First-principles data

When hcp zirconium is calculated with DFT-PBEsol, the density of states within about 0.4 eV of the Fermi level is 1.188 states/eV per atom, the Drude plasma energy (mean over directions) is 4.171 eV, the Drude plasma energy (in the basal plane) is 3.991 eV, the Drude plasma energy (along c) is 4.508 eV, the resistivity times mean free path, ρλ (mean over directions) is 12.40 10⁻¹⁶ Ω m² and the resistivity times mean free path, ρλ (in the basal plane) is 14.79 10⁻¹⁶ Ω m². When CTa2Zr (C2/m) is calculated with DFT-PBEsol, the density of states within about 0.4 eV of the Fermi level is 0.538 states/eV per atom.